First-principles data

At the rev-vdW-DF2 level, Si2H6 adsorbed on Si-terminated TaSi2(10-12) precovered with 7.9 CH3 per nm² (1.53 nm² cell) (remark: the surface itself rearranges; an adsorbed state may be short-lived; it may split as it lands; the layer has a lower arrangement that the search missed) shows a longest silicon-hydrogen bond length in the adsorbate of 1.50 Å and a d_Si–Si of the adsorbed species of 2.35 Å.
At the rev-vdW-DF2 level, the Si2H6 adsorbate on Ru(10-15) precovered with acetylacetonate (acac) at an areal density of 1.8 nm⁻² (1.69 nm² cell, acac: acetylacetonate) (remark: an adsorbed state may be short-lived; only a state on top of the layer, and a chemisorbed one may have been missed; it may split as it lands) shows a longest silicon-hydrogen bond length in the adsorbate of 1.50 Å and a d_Si–Si of the adsorbed species of 2.35 Å.